crystal  space group  functional  conductivity with 10¹⁹ holes per cm³ at 300 K by AMSET [S/cm]
Ag1 Ga1 O4 Zn2  I-42m  AMSET without the carriers' screening of phonons (r2SCAN's bands fitted to HSE06's, with spin-orbit coupling)  3